rVV10 predicts that Ge3SeS5 (R3) (on the lattice of Pt3SeS5) (remark: without LO-TO splitting) has a highest-frequency Γ mode without LO–TO splitting of 312 1/cm.
rVV10 predicts that FeS (P4/nmm) (+2% uniaxial strain along [100], other dimensions held) (remark: without LO-TO splitting) has a highest-frequency Γ mode without LO–TO splitting of 384 1/cm.
SevenNet-l3i5 (machine-learned potential) gives Hg3S2Se (Cmc21) (remark: without LO-TO splitting) a highest-frequency Γ mode without LO–TO splitting of 257 1/cm.
HISS gives Hf2NbBi (P4/mmm) (remark: without LO-TO splitting) a highest-frequency Γ mode without LO–TO splitting of 207 1/cm.
DFT-r2SCAN gives Rh5Cd (P4/mmm) (+2.4% uniaxial strain along [110]) (remark: without LO-TO splitting) a highest-frequency Γ mode without LO–TO splitting of 228 1/cm.
PET-OMAD-S (machine-learned potential) gives Ge2PtS2Te (P3m1) (remark: without LO-TO splitting) a highest-frequency Γ mode without LO–TO splitting of 240 1/cm.
rVV10 predicts that NbSnS2Se2 (P-6m2) (remark: without LO-TO splitting) has a highest-frequency Γ mode without LO–TO splitting of 346 1/cm.
DFT-r2SCAN predicts that MgAlGaSnAs4 (I-4) (external pressure of 3 GPa) (remark: without LO-TO splitting) has a highest-frequency Γ mode without LO–TO splitting of 353 1/cm.